Compound	Symmetry	System	Functional	Remark	Result
PtAgCu2	R-3m	+0.8% uniaxial strain along [0001]	DFT-PBE	-	lattice constant a 2.763 Å; lattice constant c 52.81 Å; density 12.28 g/cm³; mean distance to the nearest neighbour 2.707 Å; shortest distance from Pt to its first shell of neighbours 2.675 Å; longest distance from Pt to its first shell of neighbours 2.763 Å
GeO2	Cc	+1.5% biaxial strain in (001), no Poisson relaxation	DFT (LDA)	doubtful	hole mass (harmonic mean over directions) 5.021 m_e
SnNiI6	R3	-	rev-vdW-DF2	-	density 5.517 g/cm³; mean distance to the nearest neighbour 2.758 Å; lattice constant a 7.023 Å; lattice constant c 19.85 Å; mean distance from the I site to its 2 nearest neighbours 2.824 Å
ordered ZnS0.5Se0.5	P3m1	under biaxial strain of +1% in the (0001) plane	mBJ	-	computed band gap 3.0 eV